Simulation summary

scalar-relativistic CCSD(T) run on an isolated pair of neutral N and Mo atoms, lowest electronic state found, relative to the separate atoms (remark: not checked against measurements) finished: interaction energy at a separation of 0.7 Å = 200.2 eV, interaction energy at a separation of 0.8 Å = 111.3 eV, interaction energy at a separation of 0.9 Å = 60.64 eV, interaction energy at a separation of 1 Å = 31.85 eV, interaction energy at a separation of 1.1 Å = 15.35 eV, interaction energy at a separation of 1.2 Å = 5.729 eV
scalar-relativistic LDA run on Co–Cu pair (neutral atoms, isolated), lowest electronic state found, relative to the separate atoms (remark: not checked against measurements) finished: interaction energy at a separation of 1.2 Å = 26.13 eV, interaction energy at a separation of 1.3 Å = 15.14 eV, interaction energy at a separation of 1.4 Å = 8.322 eV, interaction energy at a separation of 1.5 Å = 4.000 eV, interaction energy at a separation of 1.6 Å = 1.177 eV, interaction energy at a separation of 1.8 Å = -1.646 eV
scalar-relativistic PBE0 run on Mg–Y pair (neutral atoms, isolated), lowest electronic state found, relative to the separate atoms (remark: not checked against measurements) finished: interaction energy at a separation of 3 Å = -0.143 eV
scalar-relativistic MP2 run on Cr–Os pair (neutral atoms, isolated), lowest electronic state found, relative to the separate atoms (remark: not checked against measurements; lacks spin-orbit coupling, which matters here; far from CCSD(T), as second order isn't enough) finished: interaction energy at a separation of 1.2 Å = 37.91 eV, interaction energy at a separation of 1.3 Å = 18.32 eV
scalar-relativistic PBE0 run on He–Sc pair (neutral atoms, isolated), lowest electronic state found, relative to the separate atoms (remark: not checked against measurements) finished: interaction energy at a separation of 0.25 Å = 699.6 eV, interaction energy at a separation of 0.3 Å = 479.2 eV, interaction energy at a separation of 0.35 Å = 335.7 eV, interaction energy at a separation of 0.4 Å = 240.2 eV, interaction energy at a separation of 0.45 Å = 175.6 eV, interaction energy at a separation of 0.5 Å = 131.4 eV
scalar-relativistic PBE0 run on Sc–Cu pair (neutral atoms, isolated), lowest electronic state found, relative to the separate atoms (remark: not checked against measurements) finished: interaction energy at a separation of 1.8 Å = 1.122 eV, interaction energy at a separation of 2 Å = -0.375 eV, interaction energy at a separation of 2.2 Å = -1.155 eV
scalar-relativistic MP2 run on Y–Re pair (neutral atoms, isolated), lowest electronic state found, relative to the separate atoms (remark: not checked against measurements) finished: interaction energy at a separation of 0.7 Å = 1013.9 eV, interaction energy at a separation of 0.8 Å = 605.6 eV, interaction energy at a separation of 0.9 Å = 366.2 eV, interaction energy at a separation of 1 Å = 222.7 eV
scalar-relativistic LDA run on Ca–Ru pair (neutral atoms, isolated), lowest electronic state found, relative to the separate atoms (remark: not checked against measurements) finished: interaction energy at a separation of 0.25 Å = 9203.5 eV, interaction energy at a separation of 0.3 Å = 6123.4 eV, interaction energy at a separation of 0.35 Å = 4165.9 eV, interaction energy at a separation of 0.4 Å = 2890.8 eV, interaction energy at a separation of 0.45 Å = 2075.4 eV, interaction energy at a separation of 0.5 Å = 1527.8 eV
scalar-relativistic PBE0 run on Ru–Te pair (neutral atoms, isolated), lowest electronic state found, relative to the separate atoms (remark: not checked against measurements) finished: interaction energy at a separation of 0.35 Å = 8745.9 eV, interaction energy at a separation of 0.4 Å = 6025.5 eV, interaction energy at a separation of 0.45 Å = 4348.1 eV, interaction energy at a separation of 0.5 Å = 3236.0 eV, interaction energy at a separation of 0.6 Å = 1849.4 eV, interaction energy at a separation of 0.7 Å = 1063.1 eV
scalar-relativistic r²SCAN run on Br–In pair (neutral atoms, isolated), lowest electronic state found, relative to the separate atoms (remark: not checked against measurements) finished: interaction energy at a separation of 2.2 Å = -3.383 eV
scalar-relativistic ωB97M-V run on an isolated pair of neutral Al and Ca atoms, lowest electronic state found, relative to the separate atoms (remark: not checked against measurements) finished: interaction energy at a separation of 0.45 Å = 855.7 eV, interaction energy at a separation of 0.5 Å = 632.6 eV, interaction energy at a separation of 0.6 Å = 372.5 eV, interaction energy at a separation of 0.7 Å = 239.4 eV, interaction energy at a separation of 0.8 Å = 164.7 eV, interaction energy at a separation of 0.9 Å = 116.0 eV
scalar-relativistic LDA run on an isolated pair of neutral Mg and Sc atoms, lowest electronic state found, relative to the separate atoms (remark: not checked against measurements) finished: interaction energy at a separation of 1 Å = 68.87 eV, interaction energy at a separation of 1.1 Å = 46.42 eV, interaction energy at a separation of 1.2 Å = 30.93 eV, interaction energy at a separation of 1.3 Å = 20.91 eV, interaction energy at a separation of 1.4 Å = 14.46 eV, interaction energy at a separation of 1.5 Å = 10.16 eV
scalar-relativistic LDA run on homonuclear pair of neutral tellurium atoms in isolation, lowest electronic state found, relative to the separate atoms (remark: not checked against measurements) finished: interaction energy at a separation of 0.8 Å = 768.4 eV, interaction energy at a separation of 0.9 Å = 488.2 eV, interaction energy at a separation of 1 Å = 310.7 eV, interaction energy at a separation of 1.1 Å = 200.9 eV, interaction energy at a separation of 1.2 Å = 132.5 eV, interaction energy at a separation of 1.3 Å = 88.67 eV
scalar-relativistic Hartree-Fock run on Pd–Sb pair (neutral atoms, isolated), lowest electronic state found, relative to the separate atoms (remark: not checked against measurements) finished: interaction energy at a separation of 2.4 Å = -0.173 eV
scalar-relativistic MP2 run on Pd–La pair (neutral atoms, isolated), lowest electronic state found, relative to the separate atoms (remark: not checked against measurements) finished: interaction energy at a separation of 1.2 Å = 98.78 eV, interaction energy at a separation of 1.3 Å = 60.42 eV, interaction energy at a separation of 1.4 Å = 36.39 eV, interaction energy at a separation of 1.5 Å = 21.14 eV, interaction energy at a separation of 1.6 Å = 11.29 eV, interaction energy at a separation of 1.8 Å = 1.007 eV
scalar-relativistic r²SCAN run on Sc–Hf pair (neutral atoms, isolated), lowest electronic state found, relative to the separate atoms (remark: not checked against measurements) finished: interaction energy at a separation of 0.7 Å = 610.8 eV, interaction energy at a separation of 0.8 Å = 359.8 eV, interaction energy at a separation of 0.9 Å = 216.7 eV
scalar-relativistic Hartree-Fock run on Se–La pair (neutral atoms, isolated), lowest electronic state found, relative to the separate atoms (remark: not checked against measurements) finished: interaction energy at a separation of 0.3 Å = 11116.8 eV, interaction energy at a separation of 0.35 Å = 7560.0 eV, interaction energy at a separation of 0.4 Å = 5185.6 eV, interaction energy at a separation of 0.45 Å = 3666.7 eV, interaction energy at a separation of 0.5 Å = 2685.4 eV, interaction energy at a separation of 0.6 Å = 1546.7 eV
scalar-relativistic LDA run on Ne–I pair (neutral atoms, isolated), lowest electronic state found, relative to the separate atoms (remark: not checked against measurements) finished: interaction energy at a separation of 0.5 Å = 1023.6 eV, interaction energy at a separation of 0.6 Å = 589.7 eV, interaction energy at a separation of 0.7 Å = 364.1 eV, interaction energy at a separation of 0.8 Å = 229.9 eV, interaction energy at a separation of 0.9 Å = 143.1 eV, interaction energy at a separation of 1 Å = 88.92 eV
scalar-relativistic ωB97M-V run on Cu–Pd pair (neutral atoms, isolated), lowest electronic state found, relative to the separate atoms (remark: not checked against measurements) finished: interaction energy at a separation of 2.2 Å = -1.064 eV
scalar-relativistic r²SCAN run on an isolated pair of neutral F and I atoms, lowest electronic state found, relative to the separate atoms (remark: not checked against measurements) finished: interaction energy at a separation of 0.5 Å = 935.1 eV, interaction energy at a separation of 0.6 Å = 532.3 eV, interaction energy at a separation of 0.7 Å = 324.0 eV, interaction energy at a separation of 0.8 Å = 203.4 eV, interaction energy at a separation of 0.9 Å = 125.5 eV, interaction energy at a separation of 1 Å = 74.91 eV
scalar-relativistic PBE0 run on Sr–Hf pair (neutral atoms, isolated), lowest electronic state found, relative to the separate atoms (remark: not checked against measurements; lacks spin-orbit coupling, which matters here) finished: interaction energy at a separation of 1.1 Å = 144.5 eV, interaction energy at a separation of 1.2 Å = 95.66 eV, interaction energy at a separation of 1.3 Å = 63.55 eV, interaction energy at a separation of 1.4 Å = 42.65 eV, interaction energy at a separation of 1.5 Å = 28.81 eV, interaction energy at a separation of 1.6 Å = 19.53 eV
scalar-relativistic MP2 run on homonuclear pair of neutral bromine atoms in isolation, lowest electronic state found, relative to the separate atoms (remark: not checked against measurements) finished: interaction energy at a separation of 1.2 Å = 66.47 eV, interaction energy at a separation of 1.3 Å = 42.88 eV, interaction energy at a separation of 1.4 Å = 26.95 eV, interaction energy at a separation of 1.5 Å = 16.29 eV, interaction energy at a separation of 1.6 Å = 9.216 eV, interaction energy at a separation of 1.8 Å = 1.604 eV
scalar-relativistic ωB97M-V run on I–Hg pair (neutral atoms, isolated), lowest electronic state found, relative to the separate atoms (remark: not checked against measurements) finished: interaction energy at a separation of 1.5 Å = 42.40 eV, interaction energy at a separation of 1.6 Å = 27.98 eV, interaction energy at a separation of 1.8 Å = 11.83 eV, interaction energy at a separation of 2 Å = 4.474 eV, interaction energy at a separation of 2.2 Å = 1.199 eV, interaction energy at a separation of 2.4 Å = -0.147 eV
scalar-relativistic PBE0 run on an isolated pair of neutral Mn and Pt atoms, lowest electronic state found, relative to the separate atoms (remark: not checked against measurements) finished: interaction energy at a separation of 0.3 Å = 10693.2 eV, interaction energy at a separation of 0.35 Å = 7094.0 eV, interaction energy at a separation of 0.4 Å = 4810.6 eV, interaction energy at a separation of 0.45 Å = 3368.4 eV, interaction energy at a separation of 0.5 Å = 2425.7 eV, interaction energy at a separation of 0.6 Å = 1318.0 eV
scalar-relativistic r²SCAN run on P–Ar pair (neutral atoms, isolated), lowest electronic state found, relative to the separate atoms (remark: not checked against measurements) finished: interaction energy at a separation of 1 Å = 82.66 eV, interaction energy at a separation of 1.1 Å = 53.92 eV, interaction energy at a separation of 1.2 Å = 35.07 eV, interaction energy at a separation of 1.3 Å = 22.95 eV, interaction energy at a separation of 1.4 Å = 15.22 eV, interaction energy at a separation of 1.5 Å = 10.30 eV
scalar-relativistic r²SCAN run on Ca–Xe pair (neutral atoms, isolated), lowest electronic state found, relative to the separate atoms (remark: not checked against measurements) finished: interaction energy at a separation of 0.25 Å = 10997.9 eV, interaction energy at a separation of 0.3 Å = 7132.3 eV, interaction energy at a separation of 0.35 Å = 4817.9 eV, interaction energy at a separation of 0.4 Å = 3392.5 eV, interaction energy at a separation of 0.45 Å = 2475.4 eV, interaction energy at a separation of 0.5 Å = 1852.1 eV
scalar-relativistic Hartree-Fock run on As–Te pair (neutral atoms, isolated), lowest electronic state found, relative to the separate atoms (remark: not checked against measurements) finished: interaction energy at a separation of 1.4 Å = 39.06 eV, interaction energy at a separation of 1.5 Å = 25.88 eV, interaction energy at a separation of 1.6 Å = 16.72 eV, interaction energy at a separation of 1.8 Å = 6.131 eV, interaction energy at a separation of 2 Å = 1.522 eV, interaction energy at a separation of 2.2 Å = -0.204 eV
scalar-relativistic CCSD(T) run on Cd–Re pair (neutral atoms, isolated), lowest electronic state found, relative to the separate atoms (remark: not checked against measurements) finished: interaction energy at a separation of 0.4 Å = 8022.8 eV, interaction energy at a separation of 1 Å = 271.2 eV
scalar-relativistic Hartree-Fock run on Cd–Os pair (neutral atoms, isolated), lowest electronic state found, relative to the separate atoms (remark: not checked against measurements) finished: interaction energy at a separation of 0.4 Å = 8106.8 eV, interaction energy at a separation of 0.45 Å = 5606.6 eV, interaction energy at a separation of 0.5 Å = 3992.9 eV, interaction energy at a separation of 0.6 Å = 2181.9 eV, interaction energy at a separation of 0.7 Å = 1253.5 eV, interaction energy at a separation of 0.8 Å = 734.2 eV
scalar-relativistic CCSD(T) run on an isolated pair of neutral Ca atoms, lowest electronic state found, relative to the separate atoms (remark: not checked against measurements) finished: interaction energy at a separation of 0.6 Å = 538.8 eV, interaction energy at a separation of 0.7 Å = 339.2 eV, interaction energy at a separation of 0.8 Å = 211.3 eV, interaction energy at a separation of 0.9 Å = 135.6 eV, interaction energy at a separation of 1 Å = 93.99 eV, interaction energy at a separation of 1.1 Å = 67.46 eV
scalar-relativistic r²SCAN run on C–Cl pair (neutral atoms, isolated), lowest electronic state found, relative to the separate atoms (remark: not checked against measurements) finished: interaction energy at a separation of 1.4 Å = -3.120 eV
scalar-relativistic PBE0 run on Zr–Pb pair (neutral atoms, isolated), lowest electronic state found, relative to the separate atoms (remark: not checked against measurements) finished: interaction energy at a separation of 0.8 Å = 739.7 eV, interaction energy at a separation of 0.9 Å = 454.7 eV, interaction energy at a separation of 1 Å = 288.4 eV